DFT results

compound, space group, system, theory, remark, result
Y2Cu6Al, P-3m1, "Sc substituting for Y, 1 in 6", r2SCAN meta-GGA, -, substitution energy E_sub 0.13 eV
Ga₅Al₃AsSb₇, Pmm2, "neutral point defect Ga_Al (site 2 of 3), relative to the pure elements, supercell of 32 atoms", PET-MAD-S 1.6 (machine-learned potential), -, E_form 0.02 eV
Cs2H2SSe, P-1, -, HSE06 hybrid DFT, -, median of the energy distribution of optical transitions 8.879 eV
scandium silicide Sc₅Si₃, I4/mcm, "(101) surface, 7.1 Å thin film", MACE-MPA-0 (machine-learned potential), -, E_surf 1.26 J m⁻²
intermetallic Cr₃Pd, Pm3̄n, -, DFT (PBEsol), -, crystal density 8.973 g/cm3; average nearest-neighbour interatomic distance 2.366 Å; cell length a 4.597 Å; mean Cr–neighbor distance (14 nearest neighbors) 2.671 Å
intermetallic Ta₂W₃Mo₂, R3̄m, -, EAM (force field), -, elastic constant C44 112.5 GPa; isotropic Poisson ratio (VRH) 0.303; polycrystalline longitudinal elastic wave velocity v_l 5.070 km/s; shear sound speed (polycrystalline) 2.697 km/s; Debye temperature (elastic) 353.5 K
β-Li3TaO4, C2/c, "Se substituting for O (site 4 of 4), 1 in 16", DFT (PBEsol), -, cell length a 8.933 Å; unit cell dimension b 8.744 Å; length of lattice vector c 9.319 Å; mean dopant–neighbour distance over the 6 closest atoms 2.401 Å; relative change in volume per atom 9.084 %
magnesium nickel oxide Mg₃Ni₅O₈, R3̄m, "point defect Cr_Ni (site 1 of 3), 1 in every 10 substituted", HSE06 hybrid DFT, not the ground state, calculated widest DOS gap near the Fermi level E_F 3.511 eV; calculated E_gap (HOMO-LUMO) 0.000 eV; cell spin magnetic moment 20 μ_B; highest spin magnetic moment among all atomic sites 2.859 μ_B
Mo₄CoGaSe₇S, R3m, -, PET-OMat-S (machine-learned potential), -, shear modulus (VRH average) 36.93 GPa; VRH-averaged elastic modulus E 98.66 GPa; maximum zone-centre phonon frequency ω_max of the modelled cell 374.5 1/cm; excess enthalpy over a mechanical mixture of F4̄3m Mo₄CoGaS₈ and F4̄3m Mo₄CoGaSe₈ 37.02 meV atom⁻¹; isotropic Poisson ratio (VRH) 0.336; polycrystalline longitudinal elastic wave velocity v_l 4.804 km/s
Zr₆NO₂, Pnnm, -, DFT (PBEsol), -, formation energy from the elements -1.72 eV atom⁻¹
Zr4CoNi3Ge4, I-42m, -, SevenNet-0 (machine-learned potential), -, shear sound speed (polycrystalline) 2.157 km/s; Debye temperature (elastic) 288.6 K
Hf4ZrC5, I4/m, -, HISS, -, calculated E_g 0.00 eV
NaAgAl2Se4, I-4, -, DFT-LDA, -, formation energy from the elements -0.80 eV atom⁻¹
rubidium molybdenum sulfide RbMo₃S₃, P6₃/m, "point defect Mn_Mo, 8.33% Mn doping", HSE06 hybrid DFT, "doubtful: the moment doesn't fit the electron count, so bands are partly filled on this k-mesh", calculated E_gap (HOMO-LUMO) 0.000 eV; cell spin magnetic moment 2 μ_B; highest spin magnetic moment among all atomic sites 3.565 μ_B
intermetallic IrSn₂, Fm3̄m, "point defect Pd_Ir, 1 in every 8 substituted", r2SCAN meta-GGA, -, cell length a 6.375 Å; mean dopant–neighbour distance over the 8 closest atoms 2.793 Å; relative change in volume per atom 0.643 %
SbTeSe, C2/m, "(100) surface, 18.8 Å film", mTASK, -, vacuum work function 5.26 eV